Calculated properties

Formula	Case	Method	Remark	Result
OH adsorbed on bare Cu2O(111)	coverage 0.81 per nm², intact	rev-vdW-DF2//r2SCAN+rVV10	not checked against measurements; the gap nearly closes, so it's sensitive to the cell and method; distant slab atoms move, so it may depend on the cell's size; the surface is metastable, as it has a lower form	ΔE_ads (negative means binding) -3.14 eV
acetylacetone (enol) adsorbed on a free monolayer of WS2	non-dissociative adsorption, θ = 0.72 nm⁻²	ωB97M-V//r2SCAN+rVV10	not checked against measurements	ΔE_ads (negative means binding) -0.66 eV
Si₂H₆ on hydroxylated monoclinic HfO₂(1̄11) with 2.3 terminal and 2.3 bridging OH per nm²	non-dissociative adsorption, θ = 0.76 nm⁻²	ωB97M-V//r2SCAN+rVV10	not checked against measurements	ΔE_ads (negative means binding) -0.70 eV
SiF₄ on the (110) surface of molybdenum precovered with 14.3 silicon atoms per nm²	cell cross-section 1.12 nm^2	rev-vdW-DF2	this method missed its lab check on clean surfaces	binding energy to the surface (negative if bound) -0.22 eV; adsorption energy difference from the bare surface (positive if weaker) 0.00 eV
c-CH(SiH₃)CHCHCHCH adsorbed on the Si-terminated h-MoSi₂(101̄1) surface	-	RPBE//rev-vdW-DF2	the same calculation in rev-vdW-DF2 missed its lab check	binding energy to the surface (negative if bound) -0.21 eV; formation energy (gas-phase references: SiH₄, CH₄, H₂) 6.46 eV
HCl adsorbed on fluorinated anatase TiO2(101), with 5.2 terminal F and 5.2 bridging F per nm²	coverage 0.86 per nm², intact	RPBE-D3//r2SCAN+rVV10	not checked against measurements	ΔE_ads (negative means binding) -0.19 eV
adsorbed SiH₂Cl₂ on amorphous InGaZnO₄ at an OH coverage of 6.9 groups per nm²	non-dissociative adsorption, θ = 0.86 nm⁻²	RPBE-D3//r2SCAN+rVV10	not checked against measurements; one small patch, and a learned potential made the glass; the surface is metastable, as it has a lower form; at best metastable, as a reacted form is lower in r2SCAN+rVV10	ΔE_ads (negative means binding) -0.74 eV
octamethylcyclotetrasiloxane adsorbed on α-cristobalite SiO2(101) with 4.9 single silanols per nm²	coverage 0.61 per nm², intact	r2SCAN+rVV10	this method missed its lab check	ΔE_ads (negative means binding) -1.10 eV
SiClI₃ adsorbed on the Ni/Si-terminated NiSi(111) surface	-	optB88-vdW//rev-vdW-DF2	the same calculation in rev-vdW-DF2 missed its lab check	binding energy to the surface (negative if bound) -0.87 eV; E_f (vs. HCl(g), SiH₄(g), HI(g), H₂(g)) -3.71 eV
Al(CH₃)ClI adsorbed on the Al/Sc-terminated Al₃Sc(111) surface	-	optB88-vdW//rev-vdW-DF2	the same calculation in rev-vdW-DF2 missed its lab check; some starts fell apart, so it may be short-lived	binding energy to the surface (negative if bound) -2.10 eV; ΔE_f (vs. Al(s), CH₄(g), HCl(g), HI(g), H₂(g)) -3.75 eV
ZnMe2 adsorbed on bare α-Al2O3(0001)	coverage 0.73 per nm², intact	RPBE-D3//r2SCAN+rVV10	not checked against measurements; at best metastable, as a reacted form is lower in r2SCAN+rVV10	ΔE_ads (negative means binding) -0.66 eV
acetylacetone (enol) adsorbed on TiN(111), with a full layer of O in the places of the next N, and H on one O in three	non-dissociative adsorption, θ = 1.08 nm⁻²	r2SCAN+rVV10	not checked against measurements; an idealized termination	ΔE_ads (negative means binding) -1.06 eV
adsorbed N₂H₄ on the iridium (111) surface already bearing 1.2 methylcyclopentadienyl groups per square nanometer	cell cross-section 1.61 nm^2	RPBE//rev-vdW-DF2	the same calculation in rev-vdW-DF2 missed its lab check on clean surfaces	binding energy to the surface (negative if bound) -0.65 eV
CH₃OH on Ru(0001) in the presence of preadsorbed Cp (1.9 × 10¹⁴ cm⁻²)	cell cross-section 1.59 nm^2	rev-vdW-DF2	this method missed its lab check on clean surfaces	binding energy to the surface (negative if bound) -0.60 eV
TiCl₄ on an initially clean (100) surface of Si₀.₅Ge₀.₅ with tilted (buckled) dimers in a p(2×2) arrangement	non-dissociative adsorption, θ = 0.82 nm⁻²	HSE06-D3//r2SCAN+rVV10	the same calculation in r2SCAN+rVV10 missed its lab check; partly dissociated, with a bond stretched by over 18%; one random arrangement of the alloy; at best metastable, as a reacted form is lower in r2SCAN+rVV10	ΔE_ads (negative means binding) -2.10 eV
NH₃ adsorbed on Cl-terminated Ge(111), with one Cl on each top Ge atom	non-dissociative adsorption, θ = 0.80 nm⁻²	r2SCAN+rVV10	not checked against measurements	ΔE_ads (negative means binding) -0.14 eV
SiBr4 adsorbed on bare Rh(111)	coverage 1.01 per nm², intact	rev-vdW-DF2	the same calculation in r2SCAN+rVV10 missed its lab check; at best metastable, as a reacted form is lower in r2SCAN+rVV10	ΔE_ads (negative means binding) -1.00 eV
CH3CH(CH3)NH2 adsorbed on Al-terminated θ-CuAl2(001)	-	r2SCAN+rVV10//rev-vdW-DF2	the same calculation in rev-vdW-DF2 missed its lab check	binding energy to the surface (negative if bound) -1.26 eV; formation energy (gas-phase references: CH₄, NH₃, H₂) 1.08 eV
MeOH adsorbed on bare monoclinic ZrO2(-111)	non-dissociative adsorption, θ = 0.75 nm⁻²	rev-vdW-DF2//r2SCAN+rVV10	-	ΔE_ads (negative means binding) -1.28 eV
atomic O adsorbed on bare θ-TaN(0001), ending in Ta	adsorbate density 1.12 nm^-2	rev-vdW-DF2	the same calculation in r2SCAN+rVV10 missed its lab check; the surface is metastable, as it has a lower form	ΔE_ads (negative means binding) -8.63 eV; adsorption energy using one-half the total energy of free O₂ as the zero -5.55 eV
SiH₃(NiPr₂) adsorbed on H-terminated 4H-SiC(0001), with one H on each top Si atom	non-dissociative adsorption, θ = 1.02 nm⁻²	ωB97M-V//r2SCAN+rVV10	not checked against measurements	ΔE_ads (negative means binding) -0.54 eV
Si(OEt)4 adsorbed on hydroxylated bixbyite Y2O3(111), with 3.1 bridging OH per nm²	non-dissociative adsorption, θ = 0.52 nm⁻²	r2SCAN+rVV10	not checked against measurements	ΔE_ads (negative means binding) -2.62 eV
trisilylamine adsorbed on Si(100)-(2×1), with one NH2 and one H on each dimer, and every NH2 on the same side of the row	non-dissociative adsorption, θ = 0.85 nm⁻²	rev-vdW-DF2//r2SCAN+rVV10	not checked against measurements	ΔE_ads (negative means binding) -0.48 eV
SiMe3(OMe) adsorbed on β-Si3N4(0001) with 6.0 NH2 and 6.0 NH per nm²	non-dissociative adsorption, θ = 0.67 nm⁻²	r2SCAN+rVV10	not checked against measurements	ΔE_ads (negative means binding) -0.49 eV